LiCuAsP3 in P-1, temperature: 300 by r2SCAN+rVV10 => lattice thermal conductivity along the most conductive direction at 300 K (BTE, r2SCAN) 8.59 W/(m·K), κL (avg., isotopically pure, 300 K, r2SCAN-BTE) 6.72 W/(m·K), proportion of heat-carrying phonon scattering due to four-phonon interactions in an r2SCAN BTE calculation at 300 K 7.2 %, mean free path above which phonons carry half of the heat at 300 K (Boltzmann transport, r²SCAN) 101.6 nm, lattice thermal conductivity along the a axis at 300 K from the Boltzmann transport equation with r2SCAN 6.46 W/(m·K), r2SCAN lattice thermal conductivity κL in the b direction at 300 K from the phonon Boltzmann equation 7.14 W/(m·K)
Gd3ScO6 in P21/c by r2SCAN meta-GGA => enthalpy of formation -3.69 eV per atom
Y2Th2N3 (yttrium thorium nitride) in R-3m by r2SCAN meta-GGA (remark: the magnetic order is undecided) => magnetic moment per atom 0.12 Bohr magnetons per atom
LiMoO2 in C2/m by r2SCAN+U => ρ 5.53 g/cm^3, energy relative to the most stable decomposition products -33 meV/atom
Lu2AsTe in P63/mmc by r2SCAN+rVV10 => magnetic moment per atom 0.00 Bohr magnetons per atom
Th2Te5 (thorium telluride) in C2/m by r2SCAN+D4, for the best-conducting or the mean polarisation (remark: above a zero of ε1 at 1.95 eV that is too damped to count) => lowest plasmon energy ħω_p (highest-conductivity or averaged polarization) 15.89 eV
(02-21) Ge3Ir2S3 surface in R-3 by r2SCAN+rVV10 => VBM depth below vacuum 4.94 eV
MgCd5As4 (magnesium cadmium arsenide) in Pbca by r2SCAN+rVV10 => atomic volume 25.1 Å^3/atom
(10-10) wurtzite LiF surface by r2SCAN meta-GGA => surface energy 0.57 J m-2; vs lab value: LiF (Fm-3m): surface energy = 0.34 J/m² (single crystal, solid-vapour)
(0001) intermetallic Pt2Ag surface in P-3m1 by r2SCAN+rVV10 => surface energy 1.59 J m-2
HoNbB4 (holmium niobium boride) in P6/mmm by DFT (PBEsol) => ρel-ph (T = 300 K, lowest-resistivity direction) 6.34 micro-ohm cm, electrical resistivity anisotropy ratio (max/min) 2.11, electron-phonon resistivity at 77 K in the Ziman approximation 0.50 micro-ohm cm, relative temperature coefficient of the electron-phonon resistivity, d(ln ρ)/dT, at 300 K 0.512 % per K, Drude scattering time τ at 300 K 31.9 fs, DFT-PBEsol intraband plasma frequency 4.46 eV
Th2Pa2O9 in P-3m1 by r2SCAN meta-GGA => incompressibility 204 GPa